Simulation summary

According to HSEsol+SOC, the (010) facet of AgBi2S3F (P21/m) (thickness t = 9.8 Å) has an EA of 4.0 eV.
According to r2SCAN, neutral V(Ni) (next to 1 Cu and 11 Ni) in Ni8Cu (I4/mmm) (27-atom supercell) has a mean outward relaxation of the nearest neighbours around the defect of -0.025 angstrom and a max. displacement of host atoms of 0.046 angstrom.
At the r2SCAN level, neutral B(i) in Sr2Pd2Zn3 (C2/m) (28-atom simulation cell, with respect to the elemental phases) shows a formation enthalpy of 1.7 eV.
At the WC level, neutral In(P) (site 4 of 4) in In6NP4As (P3m1) (36-atom simulation cell, with respect to the elemental phases) (remark: doubtful: it includes the strain energy of another functional's geometry) shows a formation enthalpy of 2.4 eV.
At the rMS-RPBEl level, a neutral Zn vacancy (site 2 of 3) in Ba2Pt3PdZn4 (P-4m2) (30-atom cell, from the pure elements) (remark: doubtful: it includes the strain energy of another functional's geometry) shows a formation enthalpy of 1.4 eV.
According to r²SCAN+rVV10, a 2D form of Zr2TiMoSe8 (C2/m) (2-layer) has an E_vac − E_F of 5.4 eV.
At the r²SCAN+SOC level, Ag(V) in C15 Laves phase TaV2 (substituted fraction x = 1/16) shows a mean density of states in a window of roughly ±0.4 eV centred on E_F of 0.799 states/eV per atom.
At the PBEsol level, neutral V(Pu) in C15 PuAl2 (24-atom simulation cell, Pu-rich chemical potentials) (remark: doubtful) shows a formation enthalpy of 3.0 eV.
According to PBEsol, the (11-20) facet of Mo4C3 (R3m) (thickness t = 4.5 Å) has a mean density of states in a window of roughly ±0.2 eV centred on E_F of 0.652 states/eV per atom.
According to EAM (force field), the (11-20) surface of FePt2Au (R-3m) (8.3 Å film) has a γ_surf of 2.0 J/m².
At the TASK level, Sn substituting for Sb (site 7 of 8) in In3AlSb4 (Cm) (1 in 16) shows a calculated max. energy gap near E_F of 0.587 eV and a calculated energy of the lowest unoccupied state relative to the highest occupied state of 0.000 eV.
At the SOGGA level, NbVO5 (Pmn21) (remark: doubtful: it includes the strain energy of another functional's geometry) shows a heat of formation of -2.5 eV per atom.
At the r2SCAN level, the (100) surface of Sc2Cu2In (P4/mbm) (7.1 Å film) shows a nearest-neighbor distance averaged over all atoms of 2.617 angstrom, a z_max − z_min of the slab's atomic positions of 5.676 angstrom and a shortest nearest-neighbor distance of 2.494 angstrom.
At the PBEsol level, Cs3TaO4 (I-42m) (remark: without LO-TO splitting) shows an ω_max(Γ) of 818 cm-1.
At the HSE06 level, Cs2AgCl (Cmcm) (remark: doubtful: it includes the strain energy of another functional's geometry) shows a heat of formation of -1.0 eV per atom.
According to LDA, TiTaAl2C4 (C2/m) (remark: doubtful: it includes the strain energy of another functional's geometry) has a heat of formation of -0.1 eV per atom.
According to r²SCAN+rVV10, BaBi2O4 (R-3m) has a calculated minimum vertical band gap of 2.933 eV.
According to PBEsol, Ge(Al) in VAl12 (Im-3) (substituted fraction x = 1/24) has an energy of substitution of -0.1 eV.
At the DD-r²SCANH level, Te(Se) (site 2 of 2) in Cd2Zn2SSe3 (Amm2) (substituted fraction x = 1/12) shows a calculated max. energy gap near E_F of 2.144 eV and a calculated energy of the lowest unoccupied state relative to the highest occupied state of 2.144 eV.
At the HISS level, the (100) facet of CuAl8 (I4/mmm) (thickness t = 8.4 Å) shows a calculated bandgap energy of 0.0 eV.
At the optB86b-vdW level, Li(Mo) in molybdite (MoO3) (25% Li substitution) (remark: doubtful: the moment doesn't fit the electron count, so bands are partly filled on this k-mesh) shows a total spin moment m_s of the cell of 1.921 μ_B and a largest local spin magnetic moment μ_spin of 0.786 μ_B.
At the PBEsol level, the (110) surface of MgZrRhZn (F-43m) (4.5 Å film) shows a γ_surf of 1.5 J/m².
At the HISS level, Li(Co) in NaGdCoWO6 (P21) (substituted fraction x = 1/4) shows a total spin moment m_s of the cell of 38 μ_B and a largest local spin magnetic moment μ_spin of 6.936 μ_B.
According to r2SCAN, the (100) surface of Nb2WMo6 (C2/m) (18.2 Å film) has an E_vac − E_F of 3.9 eV.